First-principles data

| compound | symmetry | theory | distance to the next valence band of its spin [eV] |
|---|---|---|---|
| monoclinic Cu5Mn2O2(PO4)4 | C2 | r2SCAN+U | 0.00 |
| RbLi6OsO6 | R-3m | r2SCAN | 0.00 |
| orthorhombic MgCdPu2O8 | Cmmm | r2SCAN | 0.13 |
| rhombohedral Ca2CdIrO6 | R-3 | r2SCAN | 0.16 |
| monoclinic MnGaPa2O8 | C2/m | r2SCAN | 0.00 |
| monoclinic PtPuBr6 | C2/m | r2SCAN+rVV10 | 0.02 |
| AuSb2Xe2F12 | P-1 | r2SCAN+rVV10 | 0.63 |
| monoclinic CmO(OH) | P2_1/m | r2SCAN | 0.09 |
| orthorhombic Cu2CoGeSe4 | Pmn2_1 | r2SCAN | 0.10 |
| rhombohedral Cs2LiHg3F12 | R-3 | r2SCAN | 0.00 |
| orthorhombic Cu(NO3)2 | Pmn2_1 | r2SCAN | 0.06 |
| trigonal Eu3P6O6N8 | P-3 | r2SCAN | 0.04 |
| monoclinic MnAl2I4Br4 | C2/m | r2SCAN+U+rVV10 | 0.22 |
| La7HgBr12 | R-3 | r2SCAN+rVV10 | 0.09 |
| CsPdF3 | Pm-3m | r2SCAN | 0.00 |
| triclinic Rb4CuCo2O7 | P-1 | r2SCAN+U | 0.48 |